freestanding (100)-oriented HfO<sub>2</sub> thin film 6 cation layers thick, cut from the ferroelectric orthorhombic Pca2_1 phase, polar axis c, 1×2 cell, bare, doped with 2 N for O and 1 O vacancy per 51 Å² cell, dopants in the second cation layer / r²SCAN+rVV10 (remark: not checked against measurements) / mean number of cations bound to N 4 / average N bond length 2.115 Å / mean net atomic charge of N from Bader analysis -1.69 e / N–N nearest-neighbour separation 3.94 Å / min. V_O–N spacing 2.50 Å / mean change in the vectors of bonds distant from the dopant sites 0.05 Å